Computed values

Q: What does rev-vdW-DF2 give for the surface reaction cyclo[C(CH3)(SiH3)CHCHCHCH]* → cyclo[C(CH3)(SiH2)CHCHCHCH]* + H* over the Si-terminated (210) facet of HfSi (axes b < c < a) (remark: this method missed its lab check)?
A: The activation energy (Ea) relative to the adsorbed reactant state is 0.14 eV and the transition-state energy relative to the gas-phase reactant is -1.84 eV.

Task: estimate the RPBE//rev-vdW-DF2 result for the reaction Rh(hfac)(CO)2* → Rh(CF3C(O)CC(CF3)O)(CO)2* + H* on Rh(211) precovered with 1.1 hfac per nm² (1.78 nm² cell, hfac: hexafluoroacetylacetonate) (remark: a lower path, on which other bonds change too, may exist; the reactant is unbound in this method, so this means little).
Answer: activation energy (Ea) relative to the adsorbed reactant state 1.82 eV